- W4Co4B3C (#6): DFT (r2SCAN) density ρ 14.08 g/cm^3, energy above the convex hull of competing phases 101 meV atom⁻¹, atomization energy per atom 6.62 eV per atom, density of states at the Fermi energy 0.50 per eV per atom
- ZrTe4 (P4/mcc): r²SCAN+rVV10 lowest E_f (antisite pair) 3.76 eV
- In4N3 (#119): r²SCAN+rVV10 net magnetic moment μ 0.00 μB/atom
- tetradymite (Bi2Te2S) (R-3m): r²SCAN+rVV10 interlayer sliding barrier 2.08 meV/Å^2, energy barrier for interlayer sliding at the more resistant gap if two exist 2.08 meV/Å^2
- chalcopyrite BeGeN2, Ga_Ge: r²SCAN, against HSE06's band edges Ga acceptor level above the valence band maximum 0.51 eV, min(E_T − E_V, E_C − E_T) for the deepest defect level 0.51 eV
- PbS (Cmcm): hybrid DFT (HSE06) calculated band-gap energy 1.61 eV [experiment: PbS (cubic, Fm-3m): band gap = 0.41 eV (298 K)]
- Sr2PtO4 (#189): DFT (r2SCAN) shear modulus G 54 GPa, tensile modulus 142 GPa
- CuAl3PN5 (#113): r²SCAN+rVV10 shear modulus G 123 GPa, tensile modulus 312 GPa